Task: estimate the r2SCAN+SOC result for Ca2VO4 in I4/mmm.
Answer: magnetization M 0.14 μ_B/atom

Q: What does MACE-MPA-0 (machine-learned potential) give for Au₄Zn in I4/mmm, #139?
A: The bulk modulus B_0 is 125 GPa.

Q: What does r2SCAN0 give for PbSeTeZn in Cc, #9 (on the lattice of CdZnSeTe)?
A: The theoretical lowest direct band-gap energy E_dir is 2.213 eV.

Task: estimate the PET-OMAD-S (machine-learned potential) result for Mg₅Se₃Te₄Zn₂ in R3m, #160.
Answer: ΔE_f -0.85 eV/atom

Task: estimate the MGGAC result for AlC₃Cr₂Ta₂ in P6₃/mmc, #194 (-0.5% biaxial strain in the (0001) plane).
Answer: magnetization M 0.38 μ_B/atom

Task: estimate the DFT-HSE06 result for Ba₃GaIn₂Mg₃ in P6̄2m, #189 (+3% biaxial strain in the (11-20) plane).
Answer: theoretical energy gap 0.00 eV

Task: estimate the r2SCAN+rVV10 result for MgCd2Cl6 in C2/m (on the lattice of MgZn2Cl6).
Answer: theoretical lowest direct band-gap energy E_dir 4.725 eV

Task: estimate the MS2 result for Mg2Zn2SSe3 in R3m.
Answer: theoretical energy gap 2.04 eV

Q: What does DFT (LDA) give for Al₁₅Ge₅La₃O₃₇ in Cc, #9?
A: The theoretical lowest direct band-gap energy E_dir is 2.174 eV.

Q: What does SevenNet-l3i5 (machine-learned potential) give for AlCu₂Eu in R3̄m, #166?
A: The atomic volume is 19.8 A^3/atom.

Q: What does r2SCAN+rVV10 give for Co₂Cr₂Nb₃V in Cmcm, #63?
A: The ΔE_f is 0.07 eV/atom.

Task: estimate the MS1 result for AsPu in Fm3̄m, #225.
Answer: atomic volume 24.1 A^3/atom